Simulation summary

CsRbLi4F6 (Cmmm)
functional: PET-MAD-S 1.6 (machine-learned potential)
lowest ω$_{opt}$(Γ) (< 0 if imaginary): 66.23 cm-1

tetragonal ZrNiGe$_2$ (#129)
functional: HSE
lowest ω$_{opt}$(Γ) (< 0 if imaginary): 96.75 cm-1

rhombohedral ordered Cd$_{0.75}$Mg$_{0.25}$Se (#160)
functional: GGA-PBEsol
lowest ω$_{opt}$(Γ) (< 0 if imaginary): 27.56 cm-1

rhombohedral V$_4$Mo (#166), pressure: 4 GPa
functional: r²SCAN
lowest ω$_{opt}$(Γ) (< 0 if imaginary): 215.4 cm-1

CaZrCu2 (P4/mmm)
functional: SevenNet-l3i5 (machine-learned potential)
lowest ω$_{opt}$(Γ) (< 0 if imaginary): 109.4 cm-1

tetragonal GdTeSe$_2$O (#129)
functional: r²SCAN
lowest ω$_{opt}$(Γ) (< 0 if imaginary): 37.16 cm-1

β-cristobalite SiO$_2$ (#122)
functional: GGA-PBEsol
lowest ω$_{opt}$(Γ) (< 0 if imaginary): 126.1 cm-1
direction-averaged lattice contribution to the thermal conductivity at 300 K: 8.520 W/(m·K)
300 K lattice thermal conductivity (LTC) transverse to the c axis: 8.689 W/(m·K)
κ$_L$ along the c axis at 300 K: 8.183 W/(m·K)
lattice thermal conductivity (κ$_{xx}$ + κ$_{yy}$ + κ$_{zz}$)/3 at 300 K with one isotope per element: 8.533 W/(m·K)
experiment: SiO2 (amorphous, vitreous silica): thermal conductivity 1.34 W/(m K) (300 K); SiO2 (quartz, P3121): thermal conductivity 7.25 W/(m K) (in the basal plane, 273 K), thermal conductivity 13 W/(m K) (single crystal, along c, approximate value)

AsSeO (I4/mmm)
functional: HSE
lowest ω$_{opt}$(Γ) (< 0 if imaginary): -273.3 cm-1